MgCd2Se2Te in P3m1, (11-20) surface, 6.6 Å film
functional: rMS-RPBEl
electron affinity: 3.4 eV

Cd₃Zn₂S₅, (100) slab, film thickness ~8 Å, {110}-oriented with respect to the parent cubic axes, Se in place of the outermost S
functional: GGA-PBEsol
electron affinity: 4.0 eV

HfPtS₄ in C2/m, two-dimensional structure, thickness 1 layer
functional: rev-vdW-DF2
electron affinity: 5.0 eV

Na₄SnSe₄ in P4̄2₁c, (001) slab, 14.5 Å thick
functional: HSE
electron affinity: 3.7 eV

Hg₂SiS₄ in I4̄2m, (101) slab, 5.0 Å thick
functional: GGA-PBEsol
electron affinity: 4.1 eV

MgBeCd₂Te₄ in Cm, (010) slab, 8.8 Å thick
functional: r²SCAN
electron affinity: 3.3 eV

SrY₂F₈ in C2, (001) slab, 5.1 Å thick
functional: r²SCAN
electron affinity: 1.1 eV

ilmenite-type ZnSnO₃ in R3̄, (101̄1) slab, 17.5 Å thick
functional: HSE
electron affinity: 4.9 eV

Cd₃Zn₂S₂Te₃ in R3m, (112̄0) slab, 8.5 Å thick
functional: GAM
electron affinity: 3.8 eV

CdZn₂S₃ in Cc, (010) slab, 17.6 Å thick
functional: r²SCAN
electron affinity: 3.9 eV

K3InBr4 in I4/mmm, (100) surface, 13.1 Å film
functional: GGA-PBEsol
electron affinity: 1.8 eV

MgCdZnTe₃ in Imm2, (010) slab, 8.9 Å thick
functional: HISS
electron affinity: 3.3 eV

GeSi₂ in I4₁/amd, (100) slab, slab thickness 7.8 Å, H-passivated
functional: HSE12s
electron affinity: 3.2 eV

Al2PAs in I-42d, (110) surface, 3.9 Å film
functional: r²SCAN
electron affinity: 3.6 eV

ZnMoN₂ in P6₃mc, (112̄0) slab, 7.2 Å thick
functional: r²SCAN+SOC
electron affinity: 3.8 eV

SbS₂ in C2/m, two-dimensional structure, layer count 4
functional: LDA
electron affinity: 4.0 eV